Within r2SCAN+rVV10, the (01-15) surface of Ca7Mg2Sb2Te6 (space group P-3m1) is found to have an E_vac − E_VBM of 4.32 eV. The (102) surface plane of Ga4GeSb2Te (space group I-42m) was studied in r2SCAN+rVV10, where its E_vac − E_VBM equals 4.79 eV. Within r2SCAN+rVV10, the (021) surface plane of Bi8PdO8Br12 (space group C2/m) is found to have an E_vac − E_VBM of 6.06 eV. Within r2SCAN+rVV10, the (10-14) surface plane of BaCaTe2 (space group R-3m) is found to have an E_vac − E_VBM of 4.60 eV. Within DFT (r2SCAN), the (111) surface of cubic HfO2 (space group Fm-3m) is found to have an E_vac − E_VBM of 7.16 eV. Within DFT (r2SCAN), the (102) surface plane of Cd4Te3Se (space group I-42m) is found to have an E_vac − E_VBM of 5.61 eV. The (120) surface of BaHgSe2 (space group Pmc21) was studied in r2SCAN+rVV10, where its E_vac − E_VBM equals 4.52 eV. Within r2SCAN+rVV10, the (10-10) surface plane of ScGaS3 (space group P31c) is found to have an E_vac − E_VBM of 6.03 eV. The (110) surface plane of thortveitite-type Sc2Ge2O7 (space group C2/m) was studied in DFT (r2SCAN), where its E_vac − E_VBM equals 7.68 eV. The (110) surface of Pb2SnO4 (space group P42/mbc) was studied in DFT (r2SCAN), where its E_vac − E_VBM equals 4.96 eV. The (10-1) surface plane of Zn2PtO4 (space group P2/c) was studied in DFT (r2SCAN), where its E_vac − E_VBM equals 4.63 eV. Within DFT (r2SCAN), the (10-11) surface plane of Re2O7 (space group R-3) is found to have an E_vac − E_VBM of 9.23 eV.